Zr₄Ru₅Sn (P4/mmm, No. 123) | DFT-r2SCAN | ρλ along the worst axis 308 ×10⁻¹⁶ Ω m²
FrMnAlF₆ (Imma, No. 74) | r2SCAN+U | Fr-site V_zz -1.05 ×10²¹ V/m² | Fr quadrupolar asymmetry parameter η_Q 0.66 | Mn-site V_zz -3.04 ×10²¹ V/m² | Mn quadrupolar asymmetry parameter η_Q 0.27 | absolute value of eQV_zz/h at the manganese nucleus 24.2 MHz | highest Mn NQR frequency 7.17 MHz
Sr₂Fe₃O₃S₂ (Pbam, No. 55) | DFT-r2SCAN | electron effective mass 22.00 m_0
Sr₃CoRhO₆ (C2/c, No. 15) | r2SCAN+U | mean atomic spin moment of cobalt including its induced spin density 3 Bohr magnetons | mean atomic spin moment of rhodium including its induced spin density 1 Bohr magnetons
Hf₂Fe (Fd3̄m, No. 227) | DFT-r2SCAN | shear modulus G 54.2 GPa | tensile modulus 142 GPa | Poisson's ratio (μ) 0.31 | volumetric mass density 12.5 g/cm3 | hydrostatic bulk modulus 122 GPa | universal anisotropy factor A_U 0.00
C5H8BF3N2 (P21/m) | r2SCAN+rVV10 | formation energy per atom -0.73 eV atom⁻¹
YCuP (P6̄m2, No. 187) | DFT-r2SCAN | shortest Cu–P bond length 2.26 Å | shortest Y–P bond length 3.01 Å
HoCoB₅O₁₀ (P2₁/c, No. 14) | r2SCAN+U | shear modulus G 64.8 GPa | tensile modulus 172 GPa | Poisson's ratio (μ) 0.33 | volumetric mass density 4.83 g/cm3 | hydrostatic bulk modulus 161 GPa | universal anisotropy factor A_U 0.81